Calculated properties

HSE06-D3(BJ)//r2SCAN+rVV10 gives the reaction SiCl4 → SiCl3* + Cl* (opening one of the surface's Si-O bonds) on dehydrated surface of amorphous SiO₂ bearing strained, exposed Si centers and 1.4 free OH groups per square nanometer (slab cell with a surface area of 1.45 nm²) (remark: r2SCAN+rVV10 missed its lab check on barriers; one patch of a glass that a learned potential made; the slab has a lower form) an activation barrier (from the adsorbed state) of 0.74 eV and a transition-state energy (relative to the separated reactants) of 0.03 eV.
ωB97M-V//r2SCAN+rVV10 gives the etch step (*O)2(*SiCl)SiCl + HCl(g) → (*O)2SiCl2 + *SiHCl (HCl breaking the Si-Si dimer bond; O inserted in two of its back bonds) on Si(100)-(2×1) passivated with one Cl per dimer atom (two per dimer) (A = 1.18 nm² per surface cell) (remark: r2SCAN+rVV10 missed its lab check on barriers) an activation barrier (from the adsorbed state) of 2.01 eV, a transition-state energy (relative to the separated reactants) of 1.87 eV, a reverse barrier of 2.78 eV and an overall barrier (largest rise from any state to a later one) of 2.01 eV.